Simulation summary

Within PBEsol, the (010) surface of CGeSi4 (Imm2) (5.4 Å film) is found to have a DOS near EF (about ±0.2 eV) of 0.446 states/eV per atom.
Within PBE, the (010) surface of NbWMo2 (Cmm2) (4.5 Å film) is found to have a DOS near EF (about ±0.2 eV) of 0.984 states/eV per atom.
Within optB86b-vdW, the (110) surface of rock-salt scandium monosulfide (Fm-3m) (9.1 Å film) is found to have a DOS near EF (about ±0.2 eV) of 0.755 states/eV per atom.
The (100) surface of yttrium nickel borocarbide (YNi2B2C) (I4/mmm) (7.0 Å film) was studied in PBEsol, where its DOS near EF (about ±0.2 eV) equals 0.487 states/eV per atom.
The (110) surface of IrRh (Pmmm) (6.7 Å film) was studied in PBE, where its DOS near EF (about ±0.2 eV) equals 1.562 states/eV per atom.
Within PW91, nickel trialuminide (NiAl3) (P2_1/m) is found to have a DOS near EF (about ±0.2 eV) of 0.391 states/eV per atom.
Within LDA, an atomically thin sheet of molybdenum ditelluride (MoTe2) (P2_1/m) (2 layers) is found to have a DOS near EF (about ±0.2 eV) of 0.330 states/eV per atom.
Within optB86b-vdW, a (001) slab of nickel germanide (NiGe) (about 9 Å thick, with Al for the outermost Ge) (remark: doubtful) is found to have a DOS near EF (about ±0.2 eV) of 0.419 states/eV per atom.